{"compound": "Ac4AuS7", "space_group": "C2/m, #12", "method": "r²SCAN+rVV10", "interband ε2 (0.5 eV)": 0.00, "interband ε2 (0.75 eV)": 0.00, "interband ε2 (1 eV)": 0.00, "interband ε2 (1.25 eV)": 0.00, "interband ε2 (1.5 eV)": 0.09, "interband ε2 (2 eV)": 0.43}
{"compound": "Pt5GeSb", "space_group": "P4/mmm, #123", "method": "DFT (r2SCAN)", "reflectance (450 nm) [%]": 60, "reflectance (550 nm) [%]": 61, "reflectance (633 nm) [%]": 60, "reflectance (650 nm) [%]": 60}
{"compound": "C11H8ClN5O7", "space_group": "P-1, #2", "method": "r²SCAN+rVV10", "electrons per atom (filled shells, C 2p)": 2.5, "band centre from the valence band top (filled shells, C 2p) [eV]": -5.46, "electrons per atom (filled shells, H 1s)": 0.6, "band centre from the valence band top (filled shells, H 1s) [eV]": -6.78, "electrons per atom (filled shells, O 2p)": 4.4, "band centre from the valence band top (filled shells, O 2p) [eV]": -3.90}
{"compound": "Rb2SrPaTe4", "space_group": "P2/m, #10", "method": "hybrid DFT (HSE06)", "calculated least direct gap [eV]": 2.08}
{"compound": "Sc3Rh2Cu", "space_group": "P4/mmm", "method": "DFT (r2SCAN)", "width of hyperbolic range [eV]": 0.00, "mean interband ε2 from 800 to 2500 nm": 30}
{"compound": "PrPtSn", "space_group": "P-62m, #189", "method": "DFT (r2SCAN)", "volume [Å³ per atom]": 23.4}
{"compound": "CrSnSbO6", "space_group": "P-31c, #163", "system": "Sn-119 Mossbauer data", "method": "DFT (r2SCAN)", "isomer shift against CaSnO3 or SnO2 (Sn) [mm/s]": 0.04, "quadrupole splitting (Sn) [mm/s]": 0.06, "field gradient Vzz (Sn) [×10²¹ V/m²]": -0.71, "field gradient's asymmetry (Sn)": 0.00}
{"compound": "Mo2CoRu", "space_group": "I4/mmm, #139", "method": "DFT (r2SCAN)", "volume [Å³ per atom]": 13.8}
{"compound": "C19H18O3", "space_group": "Cc, #9", "method": "r²SCAN+rVV10", "volume [Å³ per atom]": 8.9}
{"compound": "CuAsTeSe", "space_group": "R3m, #160", "method": "r²SCAN+rVV10", "calculated least direct gap with spin-orbit coupling [eV]": 0.28}
{"compound": "C5H6N2OSe", "space_group": "P21/c", "method": "r²SCAN+rVV10 shifted to the HSE06 gap", "refractive index at long wavelengths": 1.94, "electronic permittivity": 3.75, "refractive index at 589 nm": 2.03, "birefringence at long wavelengths": 0.488, "birefringence at 589 nm": 0.569, "Abbe number": 11}
{"compound": "C18H16N2O", "space_group": "P-1, #2", "method": "r²SCAN+rVV10", "energy of formation [eV per atom]": -0.03}
{"compound": "double perovskite Sr2TbRuO6", "method": "DFT (r2SCAN)", "quadrupole coupling size (Ru) [MHz]": 6.26, "highest NQR line (Ru) [MHz]": 1.70}
{"compound": "Ba6AuN", "space_group": "P-31m, #162", "method": "r²SCAN+rVV10", "electrons per atom (filled shells, Ba 5p)": 6.0, "band centre from the Fermi level (filled shells, Ba 5p) [eV]": -14.42, "electrons per atom (filled shells, Au 5d)": 9.8, "band centre from the Fermi level (filled shells, Au 5d) [eV]": -5.11, "electrons per atom (filled shells, N 2p)": 4.8, "band centre from the Fermi level (filled shells, N 2p) [eV]": -2.12}
{"compound": "bixbyite-type Fe2O3", "method": "r²SCAN+U", "net moment [μB per atom]": 0.00, "experiment": "Fe2O3 (γ (maghemite), cubic): saturation moment per atom 0.48 μB"}
{"compound": "YRu2Al10", "space_group": "Cmcm, #63", "method": "DFT (r2SCAN)", "mean Bader charge (Y) [e]": 1.59, "mean Bader charge (Ru) [e]": -5.41, "mean Bader charge (Al) [e]": 0.92}
{"compound": "LaYF6", "space_group": "P42/m, #84", "method": "DFT (r2SCAN)", "energy above hull [meV/atom]": 92, "cohesive energy [eV/atom]": 6.07, "density [g/cm³]": 4.87}
{"compound": "Cs2NaAlCl6", "space_group": "Fm-3m, #225", "method": "r²SCAN+rVV10", "mean electron mass [electron masses]": 0.46}
{"compound": "NaCaBiO3", "space_group": "C2/c, #15", "method": "DFT (r2SCAN)", "mean Bader basin volume (Na) [Å³]": 8.1, "mean Bader basin volume (Ca) [Å³]": 11.7, "mean Bader basin volume (Bi) [Å³]": 18.3, "mean Bader basin volume (O) [Å³]": 16.0}
{"compound": "Rb2HoGaI6", "space_group": "R-3, #148", "method": "hybrid DFT (HSE06)", "remark": "4f levels left out", "calculated least direct gap [eV]": 3.35, "calculated band gap with spin-orbit coupling [eV]": 3.23, "calculated least direct gap with spin-orbit coupling [eV]": 3.23}
{"compound": "Sc2Pt4Al3", "space_group": "Cmce, #64", "method": "DFT (r2SCAN)", "interband ε2 (0.5 eV)": 61, "interband ε2 (0.75 eV)": 60, "interband ε2 (1 eV)": 37, "interband ε2 (1.25 eV)": 28, "interband ε2 (1.5 eV)": 24, "interband ε2 (2 eV)": 17}
{"compound": "BaLaGaS4", "space_group": "P21/m, #11", "method": "hybrid DFT (HSE06)", "calculated least direct gap [eV]": 2.75, "calculated band gap with spin-orbit coupling [eV]": 2.49}
{"compound": "CsLiPbF6", "space_group": "P312, #149", "method": "DFT (r2SCAN)", "calculated band gap [eV]": 4.35}
{"compound": "MgIr4Zn2Sn", "space_group": "P4/mmm, #123", "method": "DFT (r2SCAN)", "interband ε2 (3 eV)": 12, "interband ε2 (5 eV)": 6.6}
{"compound": "LaB", "space_group": "Cmcm, #63", "method": "r²SCAN+rVV10", "volume [Å³ per atom]": 22.1}
{"compound": "CrNi6Rh", "space_group": "P-6m2, #187", "method": "DFT (r2SCAN)", "unscreened plasma energy of free electrons [eV]": 3.67, "least unscreened plasma energy over polarisations [eV]": 2.97, "plasmonic quality −ε1/ε2 at 633 nm": 0.45, "sunlight absorbed by an opaque piece [%]": 31, "daylight through a 10 nm film [%]": 19, "width of hyperbolic range [eV]": 0.00}
{"compound": "LaMg2PtAu", "space_group": "I4mm, #107", "method": "DFT (r2SCAN)", "mean Bader charge (La) [e]": 1.62, "mean Bader charge (Mg) [e]": 1.49, "mean Bader charge (Pt) [e]": -2.49, "mean Bader charge (Au) [e]": -2.11}
{"compound": "Rb2Zn2O3", "space_group": "C2/m, #12", "method": "DFT (r2SCAN)", "energy of formation [eV per atom]": -1.50}
{"compound": "RuO2", "space_group": "C2/m, #12", "method": "DFT (r2SCAN)", "energy of formation [eV per atom]": -1.11, "experiment": "RuO2 (tetragonal, P42/mnm): formation enthalpy -305 kJ/mol, or -1.054 eV/atom (298 K)"}
{"compound": "Pd4Pt3Cu2", "space_group": "C2/m, #12", "method": "DFT (r2SCAN)", "mean Bader basin volume (Pd) [Å³]": 14.4, "mean Bader basin volume (Pt) [Å³]": 16.7, "mean Bader basin volume (Cu) [Å³]": 10.6}
{"compound": "La12Ni6Ga", "space_group": "Im-3, #204", "method": "DFT (r2SCAN)", "mean Bader charge (La) [e]": 0.87, "mean Bader charge (Ni) [e]": -1.36, "mean Bader charge (Ga) [e]": -1.80}
{"compound": "Sr11LaFe6Mo6O36", "space_group": "P1, #1", "method": "r²SCAN+U", "electrons per atom (filled shells, La 5d)": 1.1, "band centre from the valence band top (filled shells, La 5d) [eV]": -4.24, "electrons per atom (filled shells, La 4f)": 0.2, "band centre from the valence band top (filled shells, La 4f) [eV]": -3.32, "electrons per atom (filled shells, Fe 3d)": 5.7, "band centre from the valence band top (filled shells, Fe 3d) [eV]": -6.76}